When magnesium sulphide in P6₃mc, #186 is calculated with DFT (r2SCAN), the piezoelectric d coefficient for hydrostatic loading is 0.4 pC/N, the lowest principal piezoelectric d coefficient (E ∥ polar axis) is -3.8 pC/N, the highest piezoelectric charge constant in shear is 11.3 pC/N and the largest squared coupling factor of the thickness-shear mode is 5.6 %.